First-principles data

* amorphous indium gallium zinc oxide with an atomic ratio of In:Ga:Zn = 2:1:2, O atom (neighbours In at 2.08 Å (which has 5 O), In at 2.09 Å (5 O), In at 2.18 Å (6 O); 2.96 Å from the defect) at an O vacancy (charge +1; the missing O was bonded to 3 In and 1 Ga; nearest metals Ga at 1.8 Å, In at 2.4 Å, In at 2.4 Å, In at 2.5 Å and Ga at 3.6 Å): HSE06 on r2SCAN geometries (remark: a learned potential made the glass; this form is never the stable one in HSE06) s-orbital spin population in the atom's PAW sphere 0.005 electrons, np↑ − np↓ within the atomic PAW sphere 0.039 electrons
* amorphous Ga-Zn-O with Ga:Zn = 1:2, Ga atom (neighbours O at 1.79, 1.82 and 1.86 Å; nearest metal Zn at 3.16 Å; 1.85 Å from the defect) with the most spin in its sphere at an O vacancy (charge +1; the missing O was bonded to 1 Ga and 2 Zn; nearest metals Ga at 1.9 Å, Zn at 2.2 Å, Zn at 2.3 Å, Zn at 3.3 Å and Zn at 3.4 Å): r²SCAN (remark: a learned potential made the glass; this form is never the stable one in HSE06) s-orbital spin population in the atom's PAW sphere 0.073 electrons, np↑ − np↓ within the atomic PAW sphere 0.092 electrons, spin-up minus spin-down d occupation in the atom's PAW sphere 0.008 electrons
* amorphous In-Zn-O with In:Zn = 1:3, O atom (neighbours Zn at 1.96 Å (which has 4 O), Zn at 1.97 Å (4 O), Zn at 2.02 Å (5 O), Zn at 2.07 Å (5 O); 2.79 Å from the defect) at interstitial H (charge 0; as H on metal; nearest metals Zn at 1.7 Å, Zn at 1.8 Å, Zn at 2.5 Å, Zn at 2.8 Å and Zn at 2.8 Å): LAK on r2SCAN geometries (remark: a learned potential made the glass; the structure isn't a minimum in HSE06; this form is never the stable one in HSE06) s-orbital spin population in the atom's PAW sphere 0.002 electrons, np↑ − np↓ within the atomic PAW sphere 0.067 electrons
* amorphous In-Ga-O with In:Ga = 1:5, O atom (neighbours Ga at 1.89 Å (which has 3 O), Ga at 1.93 Å (5 O), Ga at 1.94 Å (4 O); 2.62 Å from the defect) at an O vacancy holding one H (charge 0; as H on metal; the missing O was bonded to 3 Ga; nearest metals Ga at 1.8 Å, Ga at 1.9 Å, Ga at 2.2 Å, Ga at 3.3 Å and In at 3.9 Å): HSE06 on r2SCAN geometries (remark: a learned potential made the glass; the structure isn't a minimum in HSE06; this form is never the stable one in HSE06) s-orbital spin population in the atom's PAW sphere 0.010 electrons, np↑ − np↓ within the atomic PAW sphere 0.043 electrons